Q: What does DFT (r2SCAN) give for the (010) surface plane of S6 Sc5 Y1 (C2/m, no. 12) (16.5 Å film)?
A: The average nearest-neighbour interatomic distance is 2.570 angstrom, the film thickness (nucleus to nucleus) is 15.12 angstrom and the closest atom–atom distance is 2.461 angstrom.

Q: What does DFT (PBEsol) give for Hf2 Se1 Zr1 (Cmcm, no. 63)?
A: The polycrystalline transverse sound velocity is 2.292 km s⁻¹ and the θD from the mean sound velocity is 282.5 K.

Q: What does PET-OMat-S (machine-learned potential) give for a neutral Al vacancy in V6MoAl (Pm-3) (32-atom cell, from the pure elements)?
A: The energy of formation is 3.83 eV.

Task: estimate the sX-LDA result for the (010) surface plane of Cd2 Hg1 S1 Se2 (Cmc21, no. 36) (11.0 Å film).
Answer: ionization potential 6.35 eV

Q: What does DFT (r2SCAN) give for the (010) surface of Ca4PBr5 (C2/m) (8.3 Å film)?
A: The ionization potential is 4.36 eV.

Q: What does DFT (PBEsol) give for a neutral Ni vacancy in Ti2Ir9Ni (P4/mmm) (48-atom cell)?
A: The electronic density of states near the Fermi level (within about 0.4 eV) is 0.920 states/eV per atom.

Task: estimate the DFT (r2SCAN) result for a Ga dopant on an In site (7-fold site) in Au2 In7 Sr3 (C2/m, no. 12) (1 in 21).
Answer: substitution energy 0.12 eV

Task: estimate the MACE-MPA-0 (machine-learned potential) result for Al3 Co1 Sn2 Zr3 (P-62m, no. 189).
Answer: bulk modulus K 99 GPa